DFT results

## neutral Ge atom interacting with a neutral Rb atom in vacuum, lowest-energy electronic solution found, vs. two non-interacting atoms
scalar-relativistic ωB97M-V results
remark: not checked against measurements
E_int at R = 2.2 Å: 1.490 eV
E_int at R = 2.4 Å: 0.196 eV
E_int at R = 2.6 Å: -0.712 eV

## cubic BAs (F-43m), interstitial N, charge -1, no free-carrier scattering
HSE06 (partly with r2SCAN force constants) + T-matrix and Boltzmann transport results
remark: the same calculation in r2SCAN missed its lab check on dopants that give free carriers; from a small supercell, whose images affect the defect strongly; rough, as an atom is too loosely held to be harmonic; rough, as it relaxed to another structure than r2SCAN's; that move may be an artifact of one k-point; rough, as its distortion may be an artifact of one k-point
lattice thermal conductivity at 300 K for a defect concentration of 1 × 10¹⁷ cm⁻³: 1600 W/(m K)
kL (300 K, defect conc. 1e18 cm⁻³): 1420 W/(m K)
kL (300 K, defect conc. 1e19 cm⁻³): 739 W/(m K)
phonon thermal conductivity at 300 K and a defect density of 1 × 10²⁰ cm⁻³: 207 W/(m K)
κL at 300 K with 1 × 10²¹ defects/cm³: 74.6 W/(m K)